DFT results

[r2SCAN molecular dynamics] β-Si3N4(0001) surface with 6.0 OH/nm² and 6.0 NH/nm², one impact of a neutral 25 eV Ar atom, normally incident, straight-line path 1.51 Å from one H at a height of 1.1 Å above the top and 0.44 Å from a second H at a height of 0.5 Å above the top, T_s = 0 K, depth positive into the host from its highest atom, negative above (remark: one trajectory, not a mean): distance from the projectile to its nearest atom (at 39.9 fs) = 2.51 Å, distance from the projectile to its nearest atom (at 59.6 fs) = 1.90 Å, distance from the projectile to its nearest atom (at 94 fs) = 2.02 Å, distance from the projectile to its nearest atom (at 122.6 fs) = 2.21 Å, distance from the projectile to its nearest atom (at 149.9 fs) = 2.87 Å, distance from the projectile to its nearest atom (at 177.1 fs) = 3.54 Å
[r2SCAN molecular dynamics] rearranged amorphous SiO2 with F, one impact of a neutral 35 eV Ar atom, normal incidence, aimed 0.1 Å from the highest Si atom, on a line passing 0.89 Å from an F 0.8 Å above the top and 0.10 Å from an Si 0.4 Å below the top, slab at 0 K, depths below the host's highest atom, negative above it (remark: one trajectory, not a mean; a learned potential made the glass): distance from the projectile to its nearest atom (at 1 fs) = 3.25 Å, distance from the projectile to its nearest atom (at 6 fs) = 2.63 Å, distance from the projectile to its nearest atom (at 11 fs) = 2.04 Å, distance from the projectile to its nearest atom (at 16.4 fs) = 1.61 Å, distance from the projectile to its nearest atom (at 17.5 fs) = 1.59 Å, distance from the projectile to its nearest atom (at 23.9 fs) = 1.86 Å